DFT results

Ga vacancy near the interface of Al2O3 on GaN(0001), 1.6 Å into the GaN from interface 2, the N face, (000-1), of GaN against Al2O3, at a site bonded to 4 N; TASK (remark: one site in one model; one charge is only metastable; the defect moves or rebonds away from this site; not converged with the cell's size; the same calculation in HSE06 missed its lab check); +4/+3 CTL relative to the GaN VBM -0.24 eV
O vacancy near the SiO₂/polar-GaN interfaces, 0.7 Å into the amorphous SiO2 from interface 1, the Ga face, (0001), of GaN against SiO2, at a site bonded to 2 Ga + 1 Si; HISS (remark: one site in one model; one charge is only metastable; includes a wider rearrangement of the stack; the same calculation in HSE06 missed its lab check); -1/-2 CTL relative to the GaN VBM 4.37 eV